Simulation summary

1. MoRh8 (I4/mmm): MS-B86bl DOS within ~0.2 eV of E_F 0.931 states/eV per atom
2. high-temperature cubic Ni3Sn: PBEsol DOS within ~0.2 eV of E_F 0.680 states/eV per atom, average band velocity magnitude at E_F 4.773 10⁵ m/s